DFT results

transition-state theory on rev-vdW-DF2//r2SCAN+rVV10 gives the reaction O-H* + Cu(hfac)2 → O-Cu(hfac)* + Hhfac (Cu(hfac)2 = bis(hexafluoroacetylacetonato)copper) on amorphous SiO2 surface with an OH density of 4.1 nm⁻² (at a gas pressure of 10 Pa, in a 2.90 nm² simulation cell) (remark: this method missed its lab check on sticking probabilities; one patch of a glass that a learned potential made; the slab has a lower form) a base-10 logarithm of the per-site net rate in s⁻¹ at 150 °C, assuming no competing reactions of -0.6, a base-10 logarithm of the per-site net rate in s⁻¹ at 250 °C, assuming no competing reactions of -0.9, a base-10 logarithm of the per-site net rate in s⁻¹ at 350 °C, assuming no competing reactions of -1.1 and a base-10 logarithm of the per-site net rate in s⁻¹ at 450 °C, assuming no competing reactions of -1.3.

optB88-vdW//r2SCAN+rVV10 predicts that MoO2Cl2 adsorbed on a full inhibitor layer of aniline (bound by aniline → C6H6N* + H*; 1.7 per nm²) on bare a-HfO2 (supercell area of 1.19 nm²) (remark: not checked against measurements; one patch of a glass that a learned potential made) has a molecular adsorption energy, E(surface + molecule) − E(surface) − E(molecule) of -1.52 eV.

rev-vdW-DF2//r2SCAN+rVV10 gives the reaction Ru(cymene)(chd) → Ru(chd)* + cymene* (Ru(cymene)(chd) = (1,3-cyclohexadiene)(p-cymene)ruthenium) at a full inhibitor layer of aniline (bound by aniline → C6H6N* + ½ H2; 4.5 per nm²), less one molecule per cell, on clean TiN(100) (supercell area of 1.78 nm²) (remark: not checked against measurements; from a constrained structure, not a true saddle; the inhibitors move aside, over an unknown barrier) a ΔETS (vs. separated reactants) of 4.78 eV and a transition-state energy difference between the inhibited and uninhibited surfaces (inhibited − uninhibited, each at its best site) of 4.76 eV.

transition-state theory on optB88-vdW//r2SCAN+rVV10 predicts that H2O adsorbed on a full inhibitor layer of 1,3-dimethylimidazol-2-ylidene (bound by IMe → C5H7N2* + ½ H2; 3.4 per nm²) on bare (111) face of copper (supercell area of 1.48 nm²) (remark: r2SCAN+rVV10 missed its lab check on layers' densities and losses) has an Arrhenius activation energy Ea,des for desorption of the intact molecule, T = 250 °C of 0.37 eV, a decadic logarithm of the molecular desorption rate constant in s⁻¹ at 150 °C of 10.4, a decadic logarithm of the molecular desorption rate constant in s⁻¹ at 250 °C of 11.3, a decadic logarithm of the molecular desorption rate constant in s⁻¹ at 350 °C of 11.9 and a decadic logarithm of the molecular desorption rate constant in s⁻¹ at 450 °C of 12.2.

r2SCAN+rVV10 predicts that the reaction Cu(hfac)2 → C10HCuF12O4* + H* (by C-H scission; Cu(hfac)2 = bis(hexafluoroacetylacetonato)copper) at a full inhibitor layer of (dimethylamino)trimethylsilane (bound by SiMe3(NMe2) → SiC5H14N* + ½ H2; 1.9 per nm²) on bare (0001) face of ruthenium (supercell area of 1.57 nm²) (remark: not checked against measurements; an unconfirmed saddle; the adsorbed precursor is ionized, so this holds only at about one per cell; the inhibitors move aside, over an unknown barrier) has a transition-state energy relative to the adsorbed state of 0.81 eV.

transition-state theory on optB88-vdW//r2SCAN+rVV10 predicts that the reaction MoO2(acac)2 → MoO(acac)2* + O* (MoO2(acac)2 = bis(acetylacetonato)dioxomolybdenum) at a full inhibitor layer of acetic acid (bound by AcOH → C2H3O2* + ½ H2; 7.4 per nm²) on bare (110) face of tungsten (at a gas pressure of 10 Pa, in a 1.48 nm² simulation cell) (remark: not checked against measurements; from a constrained structure, not a true saddle; the final products' energy is unknown; the inhibitors move aside, over an unknown barrier; with estimated vibrations) has a base-10 logarithm of the per-site net rate in s⁻¹ at 150 °C, assuming no competing reactions of -49.8, a base-10 logarithm of the per-site net rate in s⁻¹ at 250 °C, assuming no competing reactions of -41.4 and a base-10 logarithm of the per-site net rate in s⁻¹ at 350 °C, assuming no competing reactions of -35.6.